DFT results

- a-InGaZnO$_4$ (cooling rate 270 K/ps), In atom (bonded to 6 O; 3.91 Å from the defect) at an O vacancy holding one H (charge -1; as H on metal; the missing O was bonded to 2 In, 1 Ga and 1 Zn; nearest metals Ga at 1.8 Å, Zn at 1.9 Å, In at 2.3 Å, In at 3.5 Å and In at 3.6 Å): r2SCAN (remark: not checked against measurements; a learned potential made the glass; metals trap two of the electrons, and in HSE06 such forms are almost never as stable as charge +1; includes a lasting rearrangement of the glass; without the cell's charged background, about 0.2 eV higher per unit of positive charge; with the core hole its sign may differ) In 1s binding energy shift in the initial-state approximation, relative to the In mean in the pristine film 0.10 eV, initial-state ΔBE(In 1s) vs. the same atom without the defect 0.04 eV